With r²SCAN, we obtain for 121Sb Mössbauer spectroscopy of CaSbAsO6 (P-31c) an isomer shift against InSb (Sb) of 7.95 mm/s, a quadrupole coupling (Sb) of -2.57 mm/s, a field gradient Vzz (Sb) of 5.86 ×10²¹ V/m² and a field gradient's asymmetry (Sb) of 0.00.
Calculations on RuMoP (P-62m) with r²SCAN yield a states at the Fermi level of 0.63 per eV per atom.
With r2SCAN+rVV10, we obtain for ZrHo3K3S8 (R-3m) a mean Bader basin volume (K) of 21.1 Å³, a mean Bader basin volume (Ho) of 15.1 Å³, a mean Bader basin volume (Zr) of 12.6 Å³ and a mean Bader basin volume (S) of 32.6 Å³.
With r²SCAN, we obtain for MoCaBa2O6 (C2/m) a gap slope with pressure of 12.3 meV/GPa, a theoretical gap slope with log volume of -1.51 eV, a theoretical least direct gap slope with log volume of -1.61 eV and a hydrostatic bulk modulus of 122 GPa.
Calculations on Pd5ZnAl4 (P4/mmm) with r²SCAN yield a bulk modulus of 168 GPa.
With r2SCAN+rVV10, we obtain for alpha-Rb2Te (Pnma) a theoretical least direct gap of 2.26 eV and a theoretical band gap with spin-orbit coupling of 2.11 eV. When Rb2Te (phase not stated) is measured, the band gap is 3.3 eV.
Calculations on double perovskite ZrMgLa2O6 with r2SCAN shifted to the HSE06 gap yield an onset of direct absorption at 1 per μm of 6.01 eV, a theoretical onset above band gap of 0.07 eV, an onset of direct absorption at 10 per μm of 6.23 eV, a direct absorption at 589 nm of 0.00 per μm and an efficiency of an ideal solar cell 0.5 μm thick by direct absorption of 0.0 %.
Calculations on KTl2InBr6 (R-3) with r2SCAN+rVV10 shifted to the HSE06 gap yield a refractive index at 589 nm (across c) of 2.01 and a refractive index at 589 nm (along c) of 1.99.
With r2SCAN+rVV10, we obtain for elpasolite LaLiCs2Cl6 (Fm-3m) a volume of 30 Å³ per atom.
Calculations on HgCuI2 (P2/m) with r2SCAN+rVV10 yield an electrons per atom (filled shells, Cu 3d) of 9.8, a band centre from the valence band top (filled shells, Cu 3d) of -1.65 eV, an electrons per atom (filled shells, Hg 5d) of 10, a band centre from the valence band top (filled shells, Hg 5d) of -6.83 eV, an electrons per atom (filled shells, I 5p) of 5.5 and a band centre from the valence band top (filled shells, I 5p) of -3.00 eV.
Calculations on Al2O3 (C2/c) with r²SCAN yield a mean Bader basin volume (Al) of 3.3 Å³ and a mean Bader basin volume (O) of 13.2 Å³.
Calculations on TiMn2AlC2 (P63/mmc) with r2SCAN + SOC yield a magnetic anisotropy constant of -0.71 MJ/m³ and a magnetic anisotropy energy of -0.14 meV per magnetic atom.